According to DFT-PBEsol, InGaSeTe [Pbcm] has a heat of formation of -0.36 eV per atom.